* OPb<sub>3</sub>Zr<sub>5</sub> in P6<sub>3</sub>/mcm, No. 193, neutral missing lead atom (v<sub>Pb</sub>), 36-atom simulation cell: LDA density of electronic states g(E) within roughly 0.4 eV on either side of the Fermi level 0.647 states/eV per atom
* Al<sub>2</sub>Cu<sub>5</sub>Ni in P4/mmm, No. 123, neutral nickel-on-copper antisite defect (Ni<sub>Cu</sub>) (next to 4 Al and 8 Cu), 32-atom simulation cell: r²SCAN density of electronic states g(E) within roughly 0.4 eV on either side of the Fermi level 0.377 states/eV per atom
* WRh2Co in Ama2, neutral W vacancy, 32-atom cell: r²SCAN density of electronic states g(E) within roughly 0.4 eV on either side of the Fermi level 0.631 states/eV per atom, spin polarization around the Fermi energy -19.09 %, M<sub>tot</sub> per cell 12.39 Bohr magnetons, maximum site-projected spin moment 1.874 Bohr magnetons
* ordered Co<sub>3</sub>Al<sub>1.5</sub>Ga<sub>2.5</sub> in Pm, No. 6: HISS density of electronic states g(E) within roughly 0.4 eV on either side of the Fermi level 0.424 states/eV per atom
* NiAs-type PtSn, tungsten on the platinum site (W<sub>Pt</sub>), substitution level 1/16: r2SCAN+SOC density of electronic states g(E) within roughly 0.4 eV on either side of the Fermi level 0.399 states/eV per atom
* Hf3Zr4TaN8 in P3m1: PBEsol density of electronic states g(E) within roughly 0.4 eV on either side of the Fermi level 0.273 states/eV per atom
* CoIr<sub>2</sub> in C2/m, No. 12, manganese on the cobalt site (Mn<sub>Co</sub>), x_Mn = 25%: PBEsol density of electronic states g(E) within roughly 0.4 eV on either side of the Fermi level 1.210 states/eV per atom, spin polarization around the Fermi energy 6.46 %, M<sub>tot</sub> per cell 5.828 Bohr magnetons, maximum site-projected spin moment 2.041 Bohr magnetons
* Al<sub>8</sub>CaMg<sub>3</sub> in P3m1, No. 156: r²SCAN density of electronic states g(E) within roughly 0.4 eV on either side of the Fermi level 0.409 states/eV per atom
* L12 FeNi<sub>3</sub>, rhodium on the nickel site (Rh<sub>Ni</sub>), substitution level 1/24: HSE03 density of electronic states g(E) within roughly 0.4 eV on either side of the Fermi level 0.288 states/eV per atom, spin polarization around the Fermi energy -23.22 %, maximum site-projected spin moment 3.513 Bohr magnetons
* Si<sub>6</sub>TaTi<sub>2</sub> in C222, No. 21, neutral tantalum-on-titanium antisite defect (Ta<sub>Ti</sub>), 36-atom simulation cell: r²SCAN density of electronic states g(E) within roughly 0.4 eV on either side of the Fermi level 0.269 states/eV per atom
* B1 cadmium oxide, bismuth on the cadmium site (Bi<sub>Cd</sub>), substitution level 1/16: PBEsol density of electronic states g(E) within roughly 0.4 eV on either side of the Fermi level 0.049 states/eV per atom
* CuAl7 in P1, neutral Al vacancy (next to 10 Al and 2 Cu), 32-atom cell: HSE03 density of electronic states g(E) within roughly 0.4 eV on either side of the Fermi level 0.316 states/eV per atom
* Ge<sub>2</sub>La<sub>2</sub>Pd<sub>5</sub> in P4/mmm, No. 123, neutral missing lanthanum atom (v<sub>La</sub>) (12-fold site), 36-atom simulation cell: PBEsol density of electronic states g(E) within roughly 0.4 eV on either side of the Fermi level 0.544 states/eV per atom
* Ni<sub>3</sub>PtSb<sub>4</sub>Sr<sub>2</sub> in P-4m2, No. 115, neutral platinum-on-antimony antisite defect (Pt<sub>Sb</sub>) (site 2 of 3), 30-atom simulation cell: optB88-vdW density of electronic states g(E) within roughly 0.4 eV on either side of the Fermi level 0.613 states/eV per atom
* AlCrCu in P4/nmm, No. 129, gallium on the aluminum site (Ga<sub>Al</sub>), substitution level 1/8: HSE06 density of electronic states g(E) within roughly 0.4 eV on either side of the Fermi level 0.263 states/eV per atom
* FeSiTi in Pnma, No. 62, neutral missing silicon atom (v<sub>Si</sub>), 24-atom simulation cell: HSE06 density of electronic states g(E) within roughly 0.4 eV on either side of the Fermi level 0.295 states/eV per atom